crystal & system & theory & remark & result \\
\hline
SiO2 on Si(001) (model 2) & Si atom (bonded to 1 H at 1.46 Å, 1 O at 1.66 Å and 2 Si at 2.37 to 2.38 Å; bonded to the added H; 2.6 Å into the Si from the interface) at a regular Si-Si bond with added H and Cl (charge 0; 1.0 Å into the Si from the interface) in a stack & r2SCAN ΔSCF on HSE06 geometries & atoms' shifts narrowly missed their lab check; one small model of the interface; the frozen core made Si's shifts 12% too large in test molecules & EB(Si 2p, with defect) − EB(Si 2p, same atom without defect) 0.02 eV \\
SiO2/Si0.75Ge0.25(110) system with the in-plane lattice parameter fixed to that of Si & Si atom (bonded to 3 O at 1.61 to 1.64 Å and 1 Si at 2.38 Å; 1.1 Å from the defect's centre; 4.1 Å into the amorphous SiO2 from the interface) at an O vacancy (charge 0; 4.7 Å into the amorphous SiO2 from the interface) in a stack & PBEsol ΔSCF on HSE06 geometries & atoms' shifts narrowly missed their lab check; one small model of the interface; the frozen core made Si's shifts 12% too large in test molecules; includes this model's interface dipole & Si 2p core-level shift relative to the mean binding energy inside defect-free Si0.75Ge0.25 2.86 eV; Si 2p binding energy shift due to initial-state effects, relative to the line averaged over the Si0.75Ge0.25 interior before the defect is introduced 0.98 eV; total Si 2p BE shift minus its initial-state part (ref. mean line inside defect-free Si0.75Ge0.25) 1.88 eV \\